Simulation summary

PBEsol run on tetragonal RbLiMgF4 [P4/mmm], under 4 GPa pressure finished: volume per atom = 13.6 Å³/atom
SevenNet-0 (machine-learned potential) run on rhombohedral ordered Mg0.75Zn0.25O [R-3m], +1% uniaxial deformation along [0001], cell otherwise fixed finished: E_strained − E_unstrained = 0.850 meV per atom, σ (uniaxial, tension positive) = 2.762 GPa